rev-vdW-DF2 predicts that the reaction Hf(HCl)(NH2)Cl3* → Hf(NH2)Cl3* + HCl* on Hf/N-terminated HfN(100) (remark: the program warned about an electronic state; freeing the products takes more than this barrier; a reactant or product has no intact minimum) has a TS Hf···Cl distance (bond cleavage) of 4.20 Å, an abs(ν_imag) at the TS, rigid slab of 18 cm-1, a net Bader charge of the adsorbate at the transition state of -0.87 e and an E_ZPE(TS) − E_ZPE(IS) of 0.00 eV.